First-principles data

Formula & Symmetry & Case & Method & Remark & Result \\
\hline
beta-Si3N4 & P63/m & C on N's site next to Si on N's site, charge +1, spin 1/2, on the N site with 3 Si at a mean 1.73 Å and the N site with 3 Si at a mean 1.73 Å, about C1 symmetry, nucleus: Si with 3 N at 1.73 to 1.76 Å and 1 C at 1.86 Å, 2.88 Å from the atom with the most spin & r²SCAN on HSE06 geometries & this charge is never the stable one & site spin magnetisation (Voronoi-cell integration) 0.009 electrons \\
a-HfO2/a-In2O3 stack & - & In atom (bonded to 6 O at 2.09 to 2.21 Å; 3.2 Å from the defect's centre; 2.2 Å into the amorphous In2O3 from the interface) at an In vacancy with added 3 H (charge +2; 3.5 Å into the amorphous In2O3 from the interface) in a stack & PBEsol ΔSCF on HSE06 geometries & atoms' shifts narrowly missed their lab check; one small model of the interface; includes a wider rearrangement of the stack & In 3d core-level shift (CLS) referenced to the same atom in the defect-free cell 0.35 eV; contribution of initial-state effects to the indium 3d XPS shift compared with the same atom without the defect 0.27 eV; final-state relaxation contribution to the In 3d BE shift vs. the same atom with no defect 0.08 eV \\
adsorbed TaF5 on the silicon-terminated (10-12) surface of TaSi2 already bearing 6.5 CH3 per square nanometer & - & A = 1.53 nm² & RPBE//rev-vdW-DF2 & the same calculation in rev-vdW-DF2 missed its lab check on clean surfaces; the surface itself rearranges & adsorption energy (negative values indicate binding) 0.30 eV \\
fluorine-terminated anatase TiO2(101) (5.2 terminal F/nm², 5.2 bridging F/nm²) & - & C atom (bonded to 3 H and C; C-C 1.48 Å) of intact adsorbed acetylacetone (enol), coverage 0.86 × 10¹⁴ cm⁻² & r²SCAN ΔSCF on r²SCAN+rVV10 geometries & its lab check passed, but had no case like this; a bond of the surface opens & C 1s binding energy (referenced to the vacuum level of the adsorbate-free surface, calibrated to one measured line) 292.14 eV \\
the gas-phase silylation WO2Cl2 + Si2Cl6 → WO2(SiCl3)Cl + SiCl4 & - & - & transition-state theory with Eckart tunneling on ωB97M-V//ωB97X-D3(BJ) & not checked against measurements & common logarithm of the high-pressure limiting rate coefficient in cm³ molecule⁻¹ s⁻¹ at 100 °C -48.9; common logarithm of the high-pressure limiting rate coefficient in cm³ molecule⁻¹ s⁻¹ at 200 °C -42.0; common logarithm of the high-pressure limiting rate coefficient in cm³ molecule⁻¹ s⁻¹ at 300 °C -37.4; common logarithm of the high-pressure limiting rate coefficient in cm³ molecule⁻¹ s⁻¹ at 400 °C -34.2 \\
single Ir adatom on Ir(111) with 1/4 ML of adsorbed C & - & - & transition-state theory on RPBE with r²SCAN+rVV10's prefactor & not checked against measurements; the added element's arrangement is assumed & site-to-site jump frequency per path along the easiest direction at 25 °C 8.5e-15 s⁻¹; site-to-site jump frequency per path along the easiest direction at 100 °C 2e-09 s⁻¹; site-to-site jump frequency per path along the easiest direction at 250 °C 0.0027 s⁻¹; site-to-site jump frequency per path along the easiest direction at 400 °C 6.8 s⁻¹ \\
3C-SiC & F-43m & pair made of a silicon-site vacancy and nitrogen substituting for carbon, 3C polytype, charge -1, spin 1, about C3v symmetry, nucleus: Si with 4 C at 1.88 to 1.89 Å, 4.66 Å from the atom with the most spin, mean of 6 alike & DD-PBE0 on HSE06 geometries & the isotropic part lacks core polarization & isotropic hyperfine constant a(²⁹Si) -1.71 MHz; anisotropic ²⁹Si hyperfine constant b (A∥ = a + 2b) -0.44 MHz \\
Al interstitial in a-Hf2Si2O5N2 & - & E_F = (E_VBM + E_CBM)/2 & DD-PBE0 on r²SCAN geometries & not checked against measurements; a learned potential made the glass & energetically favored charge state 3 e \\
Zn2SnO4 & P4122 & interstitial Ag & HSE06 + a hydrogenic model with r²SCAN's band mass & a lower state may be missing; less sure for a partly filled d or f shell; the host's gap may be too narrow; this method missed its lab check & E(+/0) - E_VBM 3.28 eV; E_CBM - E(+/0) 0.03 eV \\
freestanding 1LG & - & one impact of a neutral 25 eV Ar atom, perpendicular incidence, impact site 0.1 Å from the centre of the largest hollow among the top atoms, path missing one top C by 1.32 Å and another top C by 1.36 Å, slab temperature 0 K & r²SCAN molecular dynamics & not checked against measurements; one trajectory, not a mean & final kinetic energy of the scattered Ar atom 1.69 eV; E_f/E_i of the scattered Ar 6.7 %; θ_f (scattered Ar, from normal) 3 deg; total scattering angle of reflected Ar with respect to the incident beam direction 177 deg \\
(111) face of bare aluminum & - & ordered monolayer of the amine C8H19N (R-NH2 → RNH2*, R = octyl) & BEEF-vdW on rev-vdW-DF2 geometries & this kind of calculation missed its lab check & SAM packing density with the lowest energy per adsorbate (3.63 vs 4.15 vs 4.84) 3.63 molecules/nm² \\
reaction SiH2SiH2* → 2 SiH2* on Ni-terminated δ-Ni2Si(100) (axes b < a < c) precovered with 2.9 PF3 per nm² & - & A = 1.05 nm² & harmonic transition-state theory on optB88-vdW//rev-vdW-DF2 & the same calculation in rev-vdW-DF2 missed its lab check on clean surfaces' barriers; the layer rearranges into a higher form than its reference, and a lower one may exist; an earlier saddle may be higher & log10 of the forward rate coefficient in s⁻¹ at 200 °C 2.9; log10 of the forward rate coefficient in s⁻¹ at 300 °C 4.7; log10 of the forward rate coefficient in s⁻¹ at 400 °C 6.0; log10 of the reverse reaction rate per site in s⁻¹ at unit coverages and 300 °C 7.0 \\
bare monoclinic HfO2(001) & - & surface Hf atom (bonded to 5 O, and to F of the adsorbate; 0.9 Å below the adsorbate-free surface's top heavy atom) beside intact adsorbed SF6, coverage 0.95 per nm² & HSE06 ΔSCF on r²SCAN+rVV10 geometries & its lab check passed, but had no case like this; the surface is metastable, as it has a lower form; its calibration, in a metal, may not carry over; less sure for a transition metal in a compound & Hf 4f7/2 binding energy (referenced to the vacuum level of the adsorbate-free surface, calibrated to one measured line) 22.23 eV \\
gaseous RuH(iPr-amd)(CO)2 & - & name: dicarbonyl(N,N'-diisopropylacetamidinato)hydridoruthenium & binary-encounter-Bethe (BEB) theory on Hartree-Fock orbitals with an ωB97M-V threshold & not checked against measurements & peak value of the total electron ionisation cross-section Q_ion 34.2 Å²; electron ionization (EI) cross-section peak energy 81 eV \\
otherwise clean GaAs(110) at ε_∥ = −3.0% & - & reaction H* + H* → H2(g) (recombinative desorption) at two bonded surface atoms (Ga-H and As-H), surface supercell of 1.27 nm² & r²SCAN+rVV10 & - & R(H-H) in the transition-state geometry, new bond 1.19 Å; TS bond length of the Ga–H bond that is cleaved 1.67 Å; TS bond length of the As–H bond that is cleaved 1.81 Å; lower bound on the magnitude of the imaginary frequency at the transition state 1099 cm⁻¹ \\
oxygen interstitial close to the amorphous Al2O3/amorphous InGa3Zn2O8 interface & - & position 5.8 Å into a-InGa3Zn2O8 from interface 1, 1 O nearest neighbours at charge +2, 1 Ga + 2 In + 1 Zn nearest neighbours at charge -2 & TASK & one site in one model; shallow levels aren't counted; the defect moves or rebonds away from this site; its depth differs with its charge & energetically favored charge state with the Fermi level at the top of the valence band of amorphous InGa3Zn2O8 2 e; stable charge state with the Fermi level at the conduction band minimum of a-InGa3Zn2O8 -2 e \\